DFT results

| Crystal | Symmetry | Case | Method | True tensile stress (at 1% tensile strain) [GPa] | True tensile stress (at 2.5% tensile strain) [GPa] | True tensile stress (at 5% tensile strain) [GPa] | True tensile stress (at 7.5% tensile strain) [GPa] | True tensile stress (at 10% tensile strain) [GPa] | True tensile stress (at 12.5% tensile strain) [GPa] |
|---|---|---|---|---|---|---|---|---|---|
| AlN | P6<sub>3</sub>mc | ordered alloy with Y substituting for 1 of 2 Al atoms, hexagonal wurtzite, P3m1-symmetric AlYN<sub>2</sub> cell with no net charge, containing pure Y (0001) atomic layers, stretched along [0001], free of lateral and shear stress | DFT-r2SCAN | 1.47 | 3.92 | 8.49 | 13.4 | 18.1 | 22.2 |